Calculations on the nitrogen-decorated oxygen vacancy close to the a-Al2O3/bixbyite-In2O3(001) interface (0.1 Å from interface 1 on the amorphous Al2O3 side) with HSE06 (remark: one site in one model; a lower electronic state wasn't relaxed; includes a wider rearrangement of the stack; this method missed its lab check) yield an ε(+3/+2) above EV of bixbyite In2O3 of 1.58 eV.